Computed values

MgBa2H6 [Fm-3m, cubic], Cs_Ba defect; the study of a defect (r²SCAN+rVV10, against HSE06's band edges); dopant E_form (mid-gap Fermi level): 1.40 eV
Bi2Sr2O7 [Imma, orthorhombic], Na_Sr defect; the study of a defect (r²SCAN, against HSE06's band edges); dopant E_form (mid-gap Fermi level): 1.97 eV
ordered In0.25Ga0.25Al0.5N [I-4, tetragonal], Be_Al defect; the study of a defect (r²SCAN, against HSE06's band edges); dopant E_form (mid-gap Fermi level): 1.59 eV
AgK5O2S [P4/mmm, tetragonal], N_O defect; the study of a defect (r²SCAN+rVV10, against HSE06's band edges); dopant E_form (mid-gap Fermi level): 2.99 eV
CaGeB2O6 [R-3, rhombohedral], Be_B defect; the study of a defect (r²SCAN, against HSE06's band edges, with one trapped carrier's self-interaction removed); dopant E_form (mid-gap Fermi level): 0.97 eV
Bi7As9O24 [P1, triclinic], Ge_As defect; the study of a defect (r²SCAN+rVV10, against HSE06's band edges); dopant E_form (mid-gap Fermi level): 1.76 eV
ZnGe2I6 [Pm, monoclinic], Ga_Ge defect; the study of a defect (r²SCAN+rVV10, against HSE06's band edges); dopant E_form (mid-gap Fermi level): 0.58 eV
Bi2SrO6 [P-31m, trigonal], Sn_Bi defect; the study of a defect (r²SCAN, against HSE06's band edges, with one trapped carrier's self-interaction removed); dopant E_form (mid-gap Fermi level): 1.53 eV
Sn3Al2PbAg2S8 [P2_1, monoclinic], In_Sn defect; the study of a defect (r²SCAN+rVV10, against HSE06's band edges); dopant E_form (mid-gap Fermi level): 0.78 eV
NbCuO3 [C2/m, monoclinic], N_O defect; the study of a defect (r²SCAN, against HSE06's band edges, with one trapped carrier's self-interaction removed); dopant E_form (mid-gap Fermi level): 2.97 eV
Sc2SeS2 [Immm, orthorhombic], Mg_Sc defect; the study of a defect (r²SCAN, against HSE06's band edges, with one trapped carrier's self-interaction removed); dopant E_form (mid-gap Fermi level): 0.51 eV
silicon disulfide [I-42d, tetragonal], B_Si defect; the study of a defect (r²SCAN, against HSE06's band edges); dopant E_form (mid-gap Fermi level): 0.91 eV
Ba3Ca4H12Cl2 [P-6], Na on Ca's site; the study of a defect (r²SCAN, against HSE06's band edges); dopant E_form (mid-gap Fermi level): 0.74 eV
HoSeCl [Pmmn, orthorhombic], Ca_Ho defect; the study of a defect (r²SCAN+rVV10, against HSE06's band edges, with one trapped carrier's self-interaction removed); dopant E_form (mid-gap Fermi level): 0.30 eV